DFT results

DFT (r2SCAN) run on monoclinic Ni2Pt2TiSi3 (space group P2, #3) (remark: doubtful: the cell and its end members may not have kept one structure) finished: mixing energy relative to Ni4TiSi3 and Pt4TiSi3 in the Cmm2 structure = 29.24 meV/atom